Formula	Symmetry	System	Functional	Remark	Result
magnesium copper phosphide MgCu₄P₂	P4₂/mnm	(0 0 1) surface plane, 9.3-Å-thick slab	DFT-PBEsol	-	DOS within ~0.2 eV of EF 0.169 states/eV per atom
tantalum tungsten vanadium carbide Ta₂W₂VC₅	I4/mmm	(1 1 0) surface plane, 8.7-Å-thick slab	HISS	-	DOS within ~0.2 eV of EF 0.335 states/eV per atom
W3Cr	Fm-3m	(110) surface, 8.7 Å film	DFT-PBEsol	doubtful	DOS within ~0.2 eV of EF 0.949 states/eV per atom
tungsten ruthenium boride WRuB₄	P6̄m2	-	DFT-PBEsol	-	DOS within ~0.2 eV of EF 0.321 states/eV per atom; modulus of rigidity (Hill average) 219.3 GPa; E_Hill 535.0 GPa; C11 525.1 GPa; C12 207.6 GPa; C13 126.9 GPa